zincblende cadmium telluride, Na_{Cd} defect, charge -1, atom: Cd with 4 Te at 2.79 to 2.86 Å, 4.7 Å from the defect by r2SCAN ΔSCF (remark: such values missed their lab check, which had only other elements) → core-level Cd 3d binding-energy shift (relative to the perfect crystal) -0.30 eV, initial-state part of the Cd 3d shift (relative to the perfect crystal) -0.31 eV, final-state (screening) part of the Cd 3d shift (relative to the perfect crystal) 0.01 eV
wurtzite GaN (space group P63mc), Cd on Ga's site next to interstitial Ga, charge 0, atom: Cd with 4 N at 2.12 to 2.29 Å and 1 Ga at 2.71 Å, part of the defect by r2SCAN ΔSCF (remark: such values missed their lab check, which had only other elements) → core-level Cd 3d binding-energy shift (relative to Cd on Ga's site at charge -1) 0.99 eV, initial-state part of the Cd 3d shift (relative to Cd on Ga's site at charge -1) 1.04 eV, final-state (screening) part of the Cd 3d shift (relative to Cd on Ga's site at charge -1) -0.05 eV